Simulation summary

BLYP+D3(BJ) predicts that ZnSiN<sub>2</sub> (No. 160) ((10-10)-plane biaxial strain: -1.5%) has a strain energy of 5.487 meV per atom and an avg. in-plane stress (+ = tension) of -5.655 GPa.